Calculated properties

B1 MgO, carbon-on-oxygen substitution (C$_{O}$), total magnetic moment 0 μB for q = +4 and 1 μB for q = +3 by DD-r2SCAN (remark: it has rearranged away from the named sites; one charge is never the lowest (negative U); an unsure charge correction; the carrier changes its orbital on the way; such barriers missed their lab check, and real ones can be far lower) => Marcus electron-capture barrier, q = +4 0.71 eV, E$_b$,p (classical, CC diagram, q = +3 before capture) 0.17 eV, Marcus activation energy for hole capture by the defect in charge state +3 0.02 eV
gaseous SiMe(NH2), name: amido(methyl)silicon by binary-encounter-Bethe (BEB) theory on G0W0 levels//ωB97X-D3(BJ) (remark: not checked against measurements) => electron-impact total ionization cross section (TICS) at 70 eV 9.88 Å², electron-impact total ionization cross section (TICS) at 100 eV 9.36 Å², electron-impact total ionization cross section (TICS) at 200 eV 7.15 Å², electron-impact total ionization cross section (TICS) at 500 eV 4.07 Å², electron-impact total ionization cross section (TICS) at 1000 eV 2.44 Å²
gas-phase abstraction from Al(C$_2$H$_5$)$_3$ by atomic oxygen to form Al(C$_2$H$_4$)(C$_2$H$_5$)$_2$ and OH by PBE0-D3(BJ)//ωB97X-D3(BJ) => Δ$_r$H(298 K) -78.7 kJ/mol
monoclinic ZrO2 (P21/c), Nb on Zr's site, net spin 1 μB at charge 0 and 2 μB at charge -1 by DD-r2SCAN => mass-weighted lattice relaxation ΔQ between the 0 and -1 charge states 1.38 amu^½ Å, largest single-atom relaxation between charge states 0 and -1 0.13 Å
bare anatase TiO2(101), reaction NH3 → NH2* + H* (dissociative adsorption), 1.16 nm² cell by transition-state theory on rev-vdW-DF2//r2SCAN+rVV10 (remark: r2SCAN+rVV10 missed its lab check on barriers) => log10 reaction rate (s⁻¹ per free site, from the gas, 1 Torr, 300 °C) 2.0, log10 reaction rate (s⁻¹ per free site, from the gas, 1 Torr, 400 °C) 2.0, log10 k for the surface reaction of the adsorbed reactant (k in s⁻¹, 100 °C) -2.9, log10 k for the surface reaction of the adsorbed reactant (k in s⁻¹, 200 °C) 0.2, log10 k for the surface reaction of the adsorbed reactant (k in s⁻¹, 300 °C) 2.3, log10 k for the surface reaction of the adsorbed reactant (k in s⁻¹, 400 °C) 3.7
RhSi (rhodium silicide) (Pnma), carbon interstitial (C$_{i}$), another low-energy site, C with 1 Si and 3 Rh neighbors, 1.50 Å from the nearest ideal Si lattice position by r2SCAN+rVV10 on rescaled r2SCAN geometries (remark: not checked against measurements) => site energy relative to the r2SCAN minimum, C surrounded by 3 Si and 2 Rh with displaced host Si, ZPE-uncorrected 0.13 eV
In-Ga-Zn oxide (amorphous, 2:1:2 metal atomic ratio), O atom (bonded to 3 In and 1 Ga; 3.44 Å from the defect) at an O vacancy (charge 0; the missing O was bonded to 1 In, 1 Ga and 1 Zn; nearest metals Ga at 1.6 Å, In at 1.6 Å, Zn at 2.0 Å, In at 3.3 Å and Zn at 3.4 Å) by HSE06 on r2SCAN geometries (remark: such values missed their lab check; a learned potential made the glass) => C_Q(¹⁷O) 2.57 MHz
α-cristobalite SiO$_2$(101) surface with 2.4 OSi(CH3)3 and 2.4 OH groups per nm², C atom (in a molecule with no bond to the surface; bonded to 2 H, N and C; one of 4 alike) of intact adsorbed Zr(NEtMe)4, 0.61 nm⁻² coverage by HSE06 ΔSCF on r2SCAN+rVV10 geometries (remark: not checked against measurements; one of several forms of this termination) => C 1s BE shift vs. the C bonded to C, N and 2 H in tetrakis(ethylmethylamino)zirconium vapour -0.60 eV
initially bare Al(111), then modified (added O: 7.3 per nm²), recoil ejection of AlO from the surface, kick along the outward normal to the group AlO as a whole with ligands that it shared with its neighbours, which has 8 Al-Al, 1 Al-O and 2 O-Al bonds to the surface and whose Al lies 0.70 Å below the highest atom, 0.83 nm² cell at 0 K by r2SCAN => pre-recoil average Bader net charge of the aluminum atoms bonded to it 0.59 e, pre-recoil average Bader net charge of the oxygen atoms bonded to it -1.74 e
antipolar orthorhombic (Pbca) Hf0.5Zr0.5O2, clamped to the polar phase's (011) plane at -2% biaxial strain, in its own lowest orientation, one quasi-random Hf16Zr16O64 cell by HSE06 on r2SCAN+rVV10 geometries (remark: not checked against measurements) => energy relative to the polar orthorhombic Pca2_1 film -15.8 meV per formula unit
InGaZnO$_4$ quenched into the amorphous state at 3 K ps⁻¹, O atom (neighbours Ga at 1.77 Å (which has 3 O), Ga at 1.83 Å (4 O), Zn at 2.08 Å (5 O); 3.12 Å from the defect) at an O vacancy (charge +2; the missing O was bonded to 1 In, 1 Ga and 1 Zn; nearest metals In at 2.1 Å, Ga at 2.4 Å, Zn at 2.7 Å, Ga at 3.6 Å and Ga at 3.7 Å), broadening width 1 eV, energies corrected to reproduce the experimental peak in ZnO by LAK with a full core hole on r2SCAN geometries (remark: such values missed their lab check; a learned potential made the glass; includes a lasting rearrangement of the glass) => location of the 5th of 5 maxima in the O K-edge absorption cross-section 545.8 eV
Hf$_{0.5}$Zr$_{0.5}$O$_2$:Cr (18.8 cat%) in the monoclinic P21/c phase with compensating V_O on 4.69% of sites, 0 GPa, Hf$_{13}$Zr$_{13}$Cr$_6$O$_{61}$ quasirandom supercell, single configuration by HSE06 on r2SCAN+rVV10 geometries (remark: not checked against measurements) => total energy relative to the ferroelectric orthorhombic phase (Pca21) -48.3 meV per formula unit
aqueous [Ru(C$_2$H$_3$O$_2$)$_2$(H$_2$O)$_4$] complex, octahedral, singlet, ligand bound by 2 carboxyl O; ligand, in any protonation state: acetate by B3LYP-D4/C-PCM with 12 explicit outer waters => mean ruthenium–carboxyl oxygen bond length 2.115 Å, d$_{avg}$(Ru–OH₂) 2.156 Å, number of H-bonds donated to outer-shell waters 6, number of H-bonds accepted from outer-shell waters 9
PF3 adsorbed on Ru/Si-terminated CsCl-type RuSi(110) precovered with 14.4 Si per nm², 0.97 nm² cell by RPBE//rev-vdW-DF2 (remark: the same calculation in rev-vdW-DF2 missed its lab check on clean surfaces; an adsorbed state may be short-lived) => adsorption energy, with more negative values meaning stronger binding 0.10 eV
substitutional Nb on the Ru site in amorphous Ru$_{50}$Zr$_{50}$, averaged over sites by RPBE on r2SCAN geometries (remark: not checked against measurements; a learned potential made the glass; sites were chosen for an easy hop of the host's atom) => jump barrier into an adjacent ruthenium vacancy 1.19 eV
bare (110)-oriented Mo, band of the umbrella of CH3 bonded to three Mo (mixed with the antisymmetric deformation of CH3 bonded to three Mo; one mode per cell) at the reacting site after the step NMe2* → NMe* + CH3* (earlier: NMe2 is adsorbed alone), 1.1 nm² supercell by r2SCAN+rVV10 (remark: such values missed their lab check in r2SCAN+rVV10; the product may have lower forms) => ν̃_harm 1253 1/cm, harmonic vibrational frequency upon H-to-D isotopic substitution 927 1/cm
In-Ga-Zn oxide (amorphous, 1:1:2 metal atomic ratio), 16 O atoms (those within 4 Å of the defect) at an O vacancy holding two H (charge 0; as two H on metals; the missing O was bonded to 1 Ga and 2 Zn; nearest metals Ga at 1.9 Å, Zn at 1.9 Å, Zn at 2.1 Å, Zn at 3.1 Å and Ga at 3.3 Å) by r2SCAN (remark: not checked against measurements; a learned potential made the glass) => average defect-induced change in the initial-state O 1s binding energy of the same atoms 0.01 eV
a single Cl adatom on Rh(111) by r2SCAN+rVV10 (remark: this method missed its lab check on barriers; the slab's magnetism may be an artefact) => minimum activation energy for surface diffusion by hopping 0.159 eV
hydroxylated α-Al$_2$O$_3$(1$\bar{1}$02) surface with 4.1 terminal and 4.1 bridging OH groups per nm², C atom (bonded to O and 2 C; one of 2 alike) of intact adsorbed acetylacetone (enol), 0.82 nm⁻² coverage by r2SCAN ΔSCF on r2SCAN+rVV10 geometries (remark: not checked against measurements; at best metastable, as a reacted form is lower; less sure, as electrons probably drifted into a level that the hole pulls down) => C 1s core-level shift (CLS) vs. C bonded to O and 2 C in gas-phase Hacac (C–O 1.25 Å, C–C 1.43–1.50 Å) -0.35 eV, final-state (screening) part of the C 1s shift (relative to C bonded to O and 2 C in gaseous Hacac, C-O 1.25 Å, C-C 1.43 to 1.50 Å) -1.19 eV
sublimation In2(C8H15N2)2(Et)4(s) → In2(C8H15N2)2(Et)4(g) (C8H15N2 has SMILES CCC(C)N=C1CCC[N-]1), molecular crystal, space group P21/c, Z = 2 in the primitive cell, hypothetical structure based on the Al analogue by rev-vdW-DF2 (remark: this method missed its lab check on differences between like compounds; the real compound may be bridged, and far less volatile; this functional's sublimation energies depend on the pseudopotentials) => sublimation energy excluding zero-point and thermal contributions 167.4 kJ/mol, enthalpy of sublimation at 298 K, estimated as the static sublimation energy minus 2RT 162.5 kJ/mol, ΔE (crystal → unrelaxed gas-phase molecules) 171.3 kJ/mol, conformational energy change from the in-crystal to the relaxed gas-phase geometry -3.9 kJ/mol
bare (0001)-oriented Ru, band of the wag of CH2 bonded to C and three Ru (one mode per cell) at the reacting site before the step ZnEt* → Zn* + Et* (earlier: ZnEt2 dissociates at its bond to Et), 1.0 nm² supercell by r2SCAN+rVV10 (remark: such values missed their lab check in r2SCAN+rVV10) => ν̃_harm 1384 1/cm, harmonic vibrational frequency upon H-to-D isotopic substitution 1045 1/cm
InP (indium phosphide) (F$\bar{4}$3m), substitutional C on the In site at the In-core 90° Shockley partial, Burgers vector 1/6⟨112⟩, line along ⟨110⟩, glide plane (111), core structure: glide set, with the double-period reconstruction, one defect per 16.7 Å of line by r2SCAN (remark: not checked against measurements; includes the potential of a charged line, which depends on the cell) => (+2/0) transition level above the bulk valence band maximum for the defect at the dislocation core 0.68 eV
Cl on O's site in amorphous In-Ga-Zn oxide (In:Ga:Zn = 1:3:6), at an O site originally bonded to Ga at 1.85 Å, Zn at 1.96 Å, Zn at 2.05 Å, In at 2.63 Å by HSE06 (relaxed in HSE06) (remark: a learned potential made the glass; not checked against measurements; one site in one model) => Fermi level, counted upwards from the conduction band minimum, at which the ion takes two electrons and parts into a neutral O vacancy and a distant ion (charge +1) 0.43 eV
a-In-Ga-O (cation ratio In:Ga = 2:1), O atom (bonded to 3 In and 1 Ga at 2.01 to 2.22 Å), quenched, defect-free, sample ID 8 by r2SCAN (remark: such values missed their lab check; a learned potential made the glass) => C_Q(¹⁷O) -2.06 MHz, EFG asymmetry parameter η 0.60
2H-AlN, lithium–hydrogen complex (Li$_{Al}$–H$_{i}$), charge 0, spin 1/2, about Cs symmetry, nucleus: N with 4 Al at 1.88 to 1.90 Å, 2.9 Å from the atom with the most spin, mean of 2 alike by HSE06 => smallest-magnitude principal value of the ¹⁴N hyperfine tensor 0.27 MHz, ¹⁴N principal hyperfine coupling constant (middle by magnitude) 0.28 MHz, ¹⁴N hyperfine A-tensor eigenvalue with the largest absolute value 7.95 MHz, core-polarization contribution to the ¹⁴N isotropic hyperfine coupling constant -2.39 MHz
wurtzite GaN (P6$_3$mc), manganese–vacancy complex (Mn$_{Ga}$–Va$_{N}$), charge 0, spin 5/2, about Cs symmetry, nucleus: Mn with 3 N at 2.06 Å, part of the defect and with the most spin by PBEsol on HSE06 geometries (remark: not checked against measurements) => nuclear quadrupole coupling constant of ⁵⁵Mn 54.7 MHz
Ni (Fm$\bar{3}$m), {100}-microfaceted close-packed step (A step) on the (111) surface, non-reconstructed (223) vicinal slab, 1 ML step height, 9.9 Å terrace width by LDA on rescaled PBEsol geometries (remark: the same calculation in r2SCAN+rVV10 missed its lab check) => ledge formation energy per edge repeat unit 469 meV, ledge energy per unit length 193.5 meV/Å
O vacancy with added H near the interface of orthorhombic Hf$_{0.5}$Zr$_{0.5}$O$_2$(100) on amorphous Al$_2$O$_3$, a-Al$_2$O$_3$ side of interface 1, d = 0.0 Å by HSE06 (remark: one site in one model) => spin-only total magnetic moment of the supercell, charge state -1 0.00 μ_B, shortest bond distance from the H atom, to a neighbouring Al, charge state -1 1.792 Å, Q(H) from IAO analysis, charge state -1 -0.23 e
gaseous W(CO)4(py), name: tetracarbonyl(pyridine)tungsten by r2SCAN-D4//ωB97X-D3(BJ) (remark: not checked against measurements) => vertical IP 7.34 eV, adiabatic ionization energy 7.20 eV, electron affinity (vertical) 1.52 eV, adiabatic electron affinity (AEA) 1.82 eV, first VDE of the corresponding monoanion 2.01 eV
Sc-doped polar orthorhombic Hf$_{0.25}$Zr$_{0.75}$O$_2$ (Pca2₁) with Sc on 12.5% of cation sites and charge-compensating vacancies on 3.12% of O sites, zero pressure, single Zr$_{21}$Hf$_7$Sc$_4$O$_{62}$ SQS realization, lowest switching path found with all atoms free to move independently, 32 f.u. by LDA (remark: not checked against measurements; its saddle is one of uniform reversal) => barrier height for polarization switching 9.2 meV per formula unit
model 2 of the SiO$_2$/Si(001) interface, Si atom (bonded to 2 O at 1.61 to 1.62 Å, 1 Cl at 2.04 Å and 1 Si at 2.36 Å; bonded to the added Cl; 0.8 Å into the Si from the interface) at a regular Si-Si bond with added Cl (charge 0; spin moment 1 μB; 1.0 Å into the Si from the interface) in a stack by HSE06 ΔSCF (remark: atoms' shifts narrowly missed their lab check; one small model of the interface; the mean of any spin-split line; the named bond stays whole, and another breaks; the frozen core made Si's shifts 12% too large in test molecules) => Si 2p CLS vs. the average BE inside defect-free Si 2.48 eV
an O vacancy with added S near the interface of amorphous Al2O3 on amorphous InGa3Zn2O8, 0.7 Å into the amorphous Al2O3 from interface 1 by HSE06 (remark: one site in one model; the passivant doesn't stay bonded at the defect) => spin-only total magnetic moment of the supercell, charge state +6 0.00 μ_B, shortest bond distance from the S atom, to a neighbouring O, charge state +6 1.496 Å, Q(S) from IAO analysis, charge state +6 1.70 e